Simulation summary

In2Se3 (indium(III) selenide) [Cc, No. 9] | r²SCAN+rVV10, averaged at 300 K | direction-averaged hole mass: 0.72 m0
CsSbO2 [C2/c, No. 15] | r²SCAN, averaged at 300 K | direction-averaged hole mass: 3.42 m0